Simulation summary

Compound  Case  Theory  Remark  Lowest single-hop barrier from metal-bound H to hydroxyl, charge state +1 [eV]
H-occupied O vacancy in amorphous In-Zn oxide with In:Zn = 1:3  mean over 3 sites with 4 Zn around the site  HSE06  a learned potential made the glass; not checked against measurements; in r2SCAN it would probably ionise first at some sites  1.38